Computed values

Within r2SCAN meta-GGA, an O atom (bonded to 1 Ga and 2 Zn; 3.16 Å from the defect) at interstitial H (charge -1; as a hydroxyl; nearest metals Zn at 2.3 Å, Zn at 2.6 Å, In at 2.9 Å, In at 3.0 Å and In at 3.3 Å) in underdense amorphous InGaZnO4 of density 5.24 g/cm³ (remark: not checked against measurements; a learned potential made the glass; metals trap two of the electrons, and in HSE06 such forms are almost never as stable as charge +1; without the cell's charged background, about 0.2 eV higher per unit of positive charge; with the core hole its sign may differ) is found to have an O 1s BE shift (initial state only) vs. mean O BE of the defect-free film of -0.14 eV and an O 1s binding energy shift in the initial-state approximation, relative to the same atom without the defect of -0.02 eV.